compound	system	method	remark	Fermi level above the monoclinic HfO2 VBM at which charge states +3 and +2 have equal formation energy [eV]	Fermi level above the monoclinic HfO2 VBM at which charge states +2 and +1 have equal formation energy [eV]
an O vacancy with 2 N in place of 2 O beside it near the interface of monoclinic HfO2(001) on amorphous SiO2	0.2 Å into the monoclinic HfO2 from interface 1	HISS	one site in one model; a metastable level in HSE06; involves a charge at which two N have bonded as N2 or its anion; the defect moves or rebonds away from this site; includes a wider rearrangement of the stack; the same calculation in HSE06 missed its lab check	2.59	3.47